Computed values

product complex of the gas-phase abstraction MoH2(EtCp)2 + OH → MoH(EtCp)2 + H2O, doublet by ωB97M-V//ωB97X-D3(BJ) (remark: not checked against measurements) -> H_rel (298 K, separated reactants as zero) -239.6 kJ mol⁻¹
product complex of the gas-phase ligand exchange Al(CH3CH(CH3)O)(CH3)2 + Ga(CH3)3 → Al(CH3)3 + Ga(CH3CH(CH3)O)(CH3)2, singlet by PW6B95-D3(BJ)//ωB97X-D3(BJ) (remark: not checked against measurements) -> H_rel (298 K, separated reactants as zero) -107.7 kJ mol⁻¹
pre-reactive complex for the silylation reaction CuI + Si2Cl6 → Cu(SiCl3) + SiCl3I in the gas phase, singlet by PW6B95-D3(BJ)//ωB97X-D3(BJ) (remark: not checked against measurements) -> H_rel (298 K, separated reactants as zero) -71.4 kJ mol⁻¹
intermediate in the gas-phase formation of Ta(C2H5)(CH3)2Cl2 and Zn(C2H5)(CH3) from Ta(CH3)3Cl2 and Zn(C2H5)2 via ligand exchange, singlet, with both the old and the new bonds, off the path by r2SCAN-D4//ωB97X-D3(BJ) (remark: not checked against measurements) -> H_rel (298 K, separated reactants as zero) 17.7 kJ mol⁻¹